Simulation summary

Crystal & Space group & Functional & Result \\
\hline
SrCaMg & Pnma & r2SCAN & mean net atomic charge of Sr from Bader analysis 0.99 e; mean net atomic charge of Ca from Bader analysis 0.79 e; mean net atomic charge of Mg from Bader analysis -1.78 e \\
ScCo₄Sn₂Ge₄ & I-42m & r2SCAN & mean net atomic charge of Sc from Bader analysis 1.60 e; mean net atomic charge of Co from Bader analysis -0.40 e; mean net atomic charge of Sn from Bader analysis 0.31 e; mean net atomic charge of Ge from Bader analysis -0.15 e \\
Ca3La2Mg4 & P-3m1 & r2SCAN & mean net atomic charge of Ca from Bader analysis 1.17 e; mean net atomic charge of La from Bader analysis 0.42 e; mean net atomic charge of Mg from Bader analysis -1.09 e \\
NpPu4O10 & I4/m & r2SCAN+U & mean net atomic charge of Np from Bader analysis 2.57 e; mean net atomic charge of Pu from Bader analysis 2.51 e; mean net atomic charge of O from Bader analysis -1.26 e \\
Cs₃Y₂NpTe₆ & C2/m & r2SCAN+rVV10 & mean net atomic charge of Cs from Bader analysis 0.75 e; mean net atomic charge of Y from Bader analysis 1.89 e; mean net atomic charge of Np from Bader analysis 1.69 e; mean net atomic charge of Te from Bader analysis -1.29 e \\
Mn₇W(PO₄)₁₂ & P1 & r2SCAN+U & mean net atomic charge of Mn from Bader analysis 2.17 e; mean net atomic charge of W from Bader analysis 3.36 e; mean net atomic charge of P from Bader analysis 3.90 e; mean net atomic charge of O from Bader analysis -1.36 e \\
CoSbTe & P2₁3 & r2SCAN & mean net atomic charge of Co from Bader analysis -0.02 e; mean net atomic charge of Sb from Bader analysis 0.24 e; mean net atomic charge of Te from Bader analysis -0.22 e \\
La₂RhGe₃ & P6/mmm & r2SCAN & mean net atomic charge of La from Bader analysis 1.55 e; mean net atomic charge of Rh from Bader analysis -1.03 e; mean net atomic charge of Ge from Bader analysis -0.69 e \\
CsPd₂Hg & R-3m & r2SCAN & mean net atomic charge of Cs from Bader analysis 0.74 e; mean net atomic charge of Pd from Bader analysis -0.32 e; mean net atomic charge of Hg from Bader analysis -0.10 e \\
La₆MgAg₅ & Immm & r2SCAN & mean net atomic charge of La from Bader analysis 1.21 e; mean net atomic charge of Mg from Bader analysis -0.03 e; mean net atomic charge of Ag from Bader analysis -1.44 e \\
RuOsTe4 & P2/m & r2SCAN & mean net atomic charge of Ru from Bader analysis -0.06 e; mean net atomic charge of Os from Bader analysis -0.18 e; mean net atomic charge of Te from Bader analysis 0.06 e \\
SrPt₆P₂ & Pa-3 & r2SCAN & mean net atomic charge of Sr from Bader analysis 1.48 e; mean net atomic charge of Pt from Bader analysis -0.33 e; mean net atomic charge of P from Bader analysis 0.24 e \\
Sc₂Pt₇Al₁₂ & P-6 & r2SCAN & mean net atomic charge of Sc from Bader analysis 1.69 e; mean net atomic charge of Pt from Bader analysis -3.78 e; mean net atomic charge of Al from Bader analysis 1.92 e \\
ScHf₂Zr₇ & Immm & r2SCAN & mean net atomic charge of Sc from Bader analysis 1.16 e; mean net atomic charge of Hf from Bader analysis -0.84 e; mean net atomic charge of Zr from Bader analysis 0.08 e \\
Rb6Si10O23 & Amm2 & r2SCAN & mean net atomic charge of Rb from Bader analysis 0.89 e; mean net atomic charge of Si from Bader analysis 3.33 e; mean net atomic charge of O from Bader analysis -1.68 e \\
Ni7InGe2 & I4/mmm & r2SCAN & mean net atomic charge of Ni from Bader analysis -0.10 e; mean net atomic charge of In from Bader analysis 0.50 e; mean net atomic charge of Ge from Bader analysis 0.08 e \\